Simulation summary

GW (G0W0 from PBE) gives ordered Sn₀.₅Ge₀.₅S (space group Cm) a computed direct band gap of 0.313 eV. rVV10 gives L12 NbRu₃ (space group Pm3̄m) a wavenumber of the lowest-lying optical phonon at the Brillouin zone centre (negative if imaginary) of 136.9 cm-1. LDA gives MnAu₃B₂C₂ (space group P6̄m2) (with the lattice vectors of MnRh₃B₂C₂) a magnetic moment per atom of 0.12 Bohr magnetons per atom. GFN1-xTB (tight binding) gives Ag₅FI₄ (space group I4/mmm) a wavenumber of the lowest-lying optical phonon at the Brillouin zone centre (negative if imaginary) of -73.67 cm-1.